Simulation summary

Crystal; Symmetry; Case; lab value; Theory; Remark; Surface energy [J/m2]
SnTe₅ (100) surface; P2/m, #10; d_slab = 11.0 Å; -; DFT-HSE06; doubtful: it includes the strain energy of another functional's geometry; 0.30
selenium (Se); Pm-3m, #221; (111)-oriented surface, d_slab = 6.4 Å; Se (P3121): mean surface energy 0.291 J/m² (sessile drop); DFT (LDA); -; 0.93